{"compound": "GeRu₂O₆", "space_group": "P-31m", "method": "PBEsol+DMFT", "maximum dynamically screened moment of a d shell in the paramagnetic state [μB]": 0.774, "maximum equal-time d-shell moment [μB]": 1.728, "quasiparticle mass enhancement": 1.839}